Th(SeO3)2 in P21/c by r2SCAN meta-GGA -> mean atoms-in-molecules (AIM) charge on Th 2.91 e, mean atoms-in-molecules (AIM) charge on Se 2.13 e, mean atoms-in-molecules (AIM) charge on O -1.19 e
tetragonal copper magnesium aluminum oxide (CuMg30AlO32) in P4/mmm by r2SCAN meta-GGA -> mean atoms-in-molecules (AIM) charge on Cu 0.64 e, mean atoms-in-molecules (AIM) charge on Mg 1.74 e, mean atoms-in-molecules (AIM) charge on Al 2.58 e, mean atoms-in-molecules (AIM) charge on O -1.73 e
tetragonal Ir2GaAl intermetallic in P4/mmm by r2SCAN meta-GGA -> mean atoms-in-molecules (AIM) charge on Ir -1.59 e, mean atoms-in-molecules (AIM) charge on Ga 0.89 e, mean atoms-in-molecules (AIM) charge on Al 2.29 e
orthorhombic barium yttrium iron oxide (BaYFeO4) in Pnma by r2SCAN+U -> mean atoms-in-molecules (AIM) charge on Ba 1.56 e, mean atoms-in-molecules (AIM) charge on Y 2.19 e, mean atoms-in-molecules (AIM) charge on Fe 1.82 e, mean atoms-in-molecules (AIM) charge on O -1.39 e
monoclinic Fe3Li4Mn3O16Te2 in Cm by r2SCAN+U -> mean atoms-in-molecules (AIM) charge on Li 0.90 e, mean atoms-in-molecules (AIM) charge on Mn 1.76 e, mean atoms-in-molecules (AIM) charge on Fe 1.75 e, mean atoms-in-molecules (AIM) charge on Te 3.35 e, mean atoms-in-molecules (AIM) charge on O -1.30 e
La3Cu4 in Cmcm by r2SCAN meta-GGA -> mean atoms-in-molecules (AIM) charge on La 1.08 e, mean atoms-in-molecules (AIM) charge on Cu -0.81 e
rhombohedral vanadium ruthenium carbide (V2RuC) in R-3m by r2SCAN meta-GGA -> mean atoms-in-molecules (AIM) charge on V 1.30 e, mean atoms-in-molecules (AIM) charge on Ru -0.87 e, mean atoms-in-molecules (AIM) charge on C -1.72 e
tetragonal MoNi2Pd intermetallic in P4/mmm by r2SCAN meta-GGA -> mean atoms-in-molecules (AIM) charge on Mo 0.54 e, mean atoms-in-molecules (AIM) charge on Ni -0.14 e, mean atoms-in-molecules (AIM) charge on Pd -0.25 e
LaAgOSe in P4/nmm by r2SCAN meta-GGA -> mean atoms-in-molecules (AIM) charge on Ag 0.25 e, mean atoms-in-molecules (AIM) charge on La 2.06 e, mean atoms-in-molecules (AIM) charge on O -1.35 e, mean atoms-in-molecules (AIM) charge on Se -0.96 e
Ca2Ag12Ga5 in R-3m by r2SCAN meta-GGA -> mean atoms-in-molecules (AIM) charge on Ca 1.47 e, mean atoms-in-molecules (AIM) charge on Ag -0.28 e, mean atoms-in-molecules (AIM) charge on Ga 0.08 e
tetragonal TaV2Al4 intermetallic in I4/mmm by r2SCAN meta-GGA -> mean atoms-in-molecules (AIM) charge on Ta 0.22 e, mean atoms-in-molecules (AIM) charge on V 0.31 e, mean atoms-in-molecules (AIM) charge on Al -0.21 e
monoclinic MgMnO5P in Cc by r2SCAN+U -> mean atoms-in-molecules (AIM) charge on Mg 1.78 e, mean atoms-in-molecules (AIM) charge on Mn 1.90 e, mean atoms-in-molecules (AIM) charge on P 3.88 e, mean atoms-in-molecules (AIM) charge on O -1.51 e
tetragonal Ba3Sn4 intermetallic in P4_2/mnm by r2SCAN meta-GGA -> mean atoms-in-molecules (AIM) charge on Ba 1.21 e, mean atoms-in-molecules (AIM) charge on Sn -0.91 e
Y2Ni4GaSi3 in P-4m2 by r2SCAN meta-GGA -> mean atoms-in-molecules (AIM) charge on Y 1.75 e, mean atoms-in-molecules (AIM) charge on Ni -0.76 e, mean atoms-in-molecules (AIM) charge on Ga 0.06 e, mean atoms-in-molecules (AIM) charge on Si -0.17 e
hexagonal calcium palladium silicide (CaPd3Si2) in P6/mmm by r2SCAN meta-GGA -> mean atoms-in-molecules (AIM) charge on Ca 1.47 e, mean atoms-in-molecules (AIM) charge on Pd -0.76 e, mean atoms-in-molecules (AIM) charge on Si 0.41 e
hexagonal nickel tin telluride (Ni2SnTe) in P-6m2 by r2SCAN meta-GGA -> mean atoms-in-molecules (AIM) charge on Ni -0.17 e, mean atoms-in-molecules (AIM) charge on Sn 0.53 e, mean atoms-in-molecules (AIM) charge on Te -0.18 e
orthorhombic cesium zinc lead germanide (Cs4Zn2PbGe) in Amm2 by r2SCAN meta-GGA -> mean atoms-in-molecules (AIM) charge on Cs 0.67 e, mean atoms-in-molecules (AIM) charge on Zn -0.20 e, mean atoms-in-molecules (AIM) charge on Pb -1.14 e, mean atoms-in-molecules (AIM) charge on Ge -1.12 e
apatite-type Ba5FMn3O12 by r2SCAN+U -> mean atoms-in-molecules (AIM) charge on Ba 1.65 e, mean atoms-in-molecules (AIM) charge on Mn 1.95 e, mean atoms-in-molecules (AIM) charge on O -1.10 e, mean atoms-in-molecules (AIM) charge on F -0.86 e
Fr2Te2Se3 in C2/m by r2SCAN+rVV10 -> mean atoms-in-molecules (AIM) charge on Fr 0.80 e, mean atoms-in-molecules (AIM) charge on Te 0.22 e, mean atoms-in-molecules (AIM) charge on Se -0.68 e
Fe2Ni3Rh in Cmmm by r2SCAN meta-GGA -> mean atoms-in-molecules (AIM) charge on Fe 0.48 e, mean atoms-in-molecules (AIM) charge on Ni -0.15 e, mean atoms-in-molecules (AIM) charge on Rh -0.52 e
W2Mn3Fe in P63/mmc by r2SCAN meta-GGA -> mean atoms-in-molecules (AIM) charge on W 0.11 e, mean atoms-in-molecules (AIM) charge on Mn 0.06 e, mean atoms-in-molecules (AIM) charge on Fe -0.39 e
triclinic CuC5NH5Cl3 in P-1 by r2SCAN+rVV10 -> mean atoms-in-molecules (AIM) charge on N -1.36 e, mean atoms-in-molecules (AIM) charge on H 0.23 e, mean atoms-in-molecules (AIM) charge on Cu 1.00 e, mean atoms-in-molecules (AIM) charge on C 0.20 e, mean atoms-in-molecules (AIM) charge on Cl -0.60 e
orthorhombic Cs3Au2 intermetallic in Pnma by r2SCAN meta-GGA -> mean atoms-in-molecules (AIM) charge on Cs 0.67 e, mean atoms-in-molecules (AIM) charge on Au -1.00 e
orthorhombic cesium nickel uranium sulfide (CsNiUS3) in Cmcm by r2SCAN+rVV10 -> mean atoms-in-molecules (AIM) charge on Cs 0.81 e, mean atoms-in-molecules (AIM) charge on Ni 0.40 e, mean atoms-in-molecules (AIM) charge on U 2.02 e, mean atoms-in-molecules (AIM) charge on S -1.08 e